Computed values

Crystal, Symmetry, System, Method, Remark, Calculated band-gap energy [eV], experiment
GdSI, No. 59, "nanosheet, 2 ML", HSEsol, -, 3.28, -
WPt3, No. 59, "(100) facet, 9.1 Å thick film", optB86b-vdW, -, 0.00, -
Nb5Pd2, I4/mmm, "(100) surface, 6.6 Å film", HSE06, -, 0.00, -
Ga4NPAs2, No. 121, -, HISS, -, 1.41, -
BaAuSn, No. 187, "(11-20) facet, 4.9 Å thick film", WC, -, 0.00, -
SrNiGe2, No. 63, -, N12, -, 0.00, -
ScMn4P2, No. 136, -, PBEsol, -, 0.00, -
Sr3Bi2 (tristrontium dibismuthide), No. 167, -, SCAN+rVV10, -, 0.76, -
Sr4ZnIn, P4/mmm, "(110) surface, 8.4 Å film", HSE06, -, 0.00, -
ordered Mg0.5Zn0.5VO3, No. 38, -, DD-PBE0, -, 4.48, -
AuCu5Sn6, No. 162, -, HISS, -, 0.00, -
Sc2TiO5, Cmcm, "(001) surface, 15.0 Å film", HSE03, -, 4.57, -
ZrTe, P4/nmm, "sheet, 3 layers", rVV10, -, 0.00, -
B4CO4, I-4, "(110) surface, 4.0 Å film", HISS, -, 5.98, -
Fr2NbBr6, No. 225, "(111) facet, 12.4 Å thick film", SCAN+rVV10, -, 0.00, -
ordered Cs0.5Rb0.5Na2As, No. 25, -, rMS-RPBEl, -, 0.52, -
Au4Ag5In, -, "(100)-oriented film, thickness: approx. 7 Å, indexing: ordered cell, substitution: Pt for outermost Ag", TM, -, 0.00, -
Sr2FeAuO6, R-3, "(11-20) surface, 8.4 Å film", HSE06, not the ground state, 0.00, -
RuNi, No. 156, "(11-20) facet, 7.9 Å thick film", PBEsol, -, 0.00, -
ordered PbSi0.5Ge0.5O3, No. 225, -, AM05, -, 0.45, -
AuTlBr4, No. 12, "nanosheet, 2 ML", r2SCAN+rVV10, -, 1.08, -
SnTe5, No. 10, "(100) facet, 21.9 Å thick film", PBEsol, -, 0.00, -
TaNb2As, No. 82, -, optB88-vdW, -, 0.00, -
Mg6MnGa2, No. 189, "(10-10) facet, 13.9 Å thick film", HSE06, not the ground state, 0.00, -
CsCo2S2, No. 139, -, PBEsol+DMFT, -, 0.00, -
ScCuGa2, Cmcm, -, HSE06, -, 0.00, -
MnBi2FeO6, No. 148, -, r2SCAN, -, 0.00, -
CaGa2Al, No. 62, "(001) facet, 16.7 Å thick film", HSE06, -, 0.00, -
AuAl, No. 129, "(001) facet, 5.3 Å thick film", HSE06, -, 0.00, "bulk AuAl (monoclinic B31, P21/m): band gap = 0 eV (metallic, no gap)"
Pd3NiSe8, No. 12, "nanosheet, thickness 1 layer", HSE06+D3(BJ), -, 0.90, -
V2Mo2C3, C2/m, -, r2SCAN, -, 0.00, -
Mg5Pb3S4Se2Te2, No. 107, -, HSE06, -, 0.00, -